First-principles data

SrLi2Cu [Cmcm] by GGA-PBEsol => bulk modulus 23 GPa
TiPdPb [F-43m] by GGA-PBEsol => bulk modulus 121 GPa
Cu3Cd2AsO6 [C2/m] by MACE-MPA-0 (machine-learned potential) => bulk modulus 106 GPa
CaYSeS [P4mm] by GGA-PBEsol => bulk modulus 75 GPa
V2GaSi [P6_3/mmc] by r²SCAN => bulk modulus 134 GPa
Cu2HgSiS3Se [Cm] by GGA-PBEsol => bulk modulus 80 GPa
ZnSiPBi [Cc] by GGA-PBEsol => bulk modulus 64 GPa
La6BiSbO6 [Cm] by MACE-MPA-0 (machine-learned potential) => bulk modulus 75 GPa
TaNb3Co8Al4 [Pm-3m] by MACE-MPA-0 (machine-learned potential) => bulk modulus 217 GPa
Yb2PdPtSb2 [P-4m2] by GGA-PBEsol => bulk modulus 91 GPa
W2Ru2Cu3Ni [Cm] by MACE-MPA-0 (machine-learned potential) => bulk modulus 248 GPa
Sc3MoCo4 [P4/mmm] by SevenNet-0 (machine-learned potential) => bulk modulus 140 GPa
CuZrP2 [P4/nmm] by GGA-PBEsol => bulk modulus 150 GPa
MgGeSe2 [P4/mmm] by r²SCAN => bulk modulus 65 GPa
Al (aluminium) by GGA-PBEsol => bulk modulus 83 GPa; vs observed: bulk modulus = 70 GPa
HfNbMnFe [F-43m] by r²SCAN => bulk modulus 207 GPa
MoWB [P4/mbm] by MACE-MPA-0 (machine-learned potential) => bulk modulus 326 GPa
LaNiO6Cl [P312] by r²SCAN (remark: not the ground state) => bulk modulus 147 GPa
Sc3Ni2Si4 [C2/m] by SevenNet-l3i5 (machine-learned potential) => bulk modulus 128 GPa
Ti7Ni [Im-3m] by BEEF-vdW => bulk modulus 114 GPa
NbPt2Co [P4/mmm] by HSE => bulk modulus 277 GPa
Cu7Ag [Fm-3m], at the lattice parameters of Pd7Ag by HSE => bulk modulus 39 GPa
Cd2GeO4 (cadmium orthogermanate) [I-42d] by GGA-PBEsol => bulk modulus 78 GPa
CoNi12Ga3 [P4/mmm] by MACE-MPA-0 (machine-learned potential) => bulk modulus 183 GPa